We ran HSE06@PBE on a sheet of Bi3SbTe6 [Pm] (2 layers) (remark: doubtful) and found that its E_vac − E_VBM is 4.96 eV.
We ran MACE-MPA-0 (machine-learned potential) on InGaAlSb2As [C2] and found that its polycrystalline shear modulus in the Voigt-Reuss-Hill approximation is 23.52 GPa, its Young's modulus (Voigt–Reuss–Hill average) is 60.82 GPa, its maximum zone-centre vibrational frequency of the computational cell is 305.1 cm⁻¹, its mixing energy relative to InGaAlSb3 and InGaAlAs3 in the Imm2 structure is 18.06 meV per atom, its isotropic Poisson ratio (VRH) is 0.293 and its empirical Vickers hardness estimate is 3.551 GPa.
We ran PBE on the (010) surface of Ti3WCN [Imm2] (6.4 Å film) and found that its DOS within ~0.2 eV of E_F is 0.607 states/eV per atom.
When a Mg2SnSiN4(100) slab [I-4] (thickness t = 9.4 Å) is calculated with PBE, the conduction band minimum below the vacuum level is 4.76 eV.
We ran r²SCAN on HfZrTi2O8 [P1] (remark: doubtful: it includes the strain energy of another functional's geometry) and found that its mixing energy relative to ZrTiO4 and HfTiO4 in the Pc structure is 0.245 meV per atom.
When SiGe2N4 [Fd-3m] is calculated with PBE, the static ε_r is 16.2.
We ran r²SCAN on the neutral C interstitial in R8 germanium [R-3] (32-atom supercell, referenced to the pure elements) (remark: doubtful: it includes the strain energy of another functional's geometry) and found that its defect formation energy is 2.83 eV.
When L12 Pd3Au [Pm-3m] is calculated with PBEsol (remark: doubtful), the DOS within ~0.4 eV of E_F is 1.151 states/eV per atom.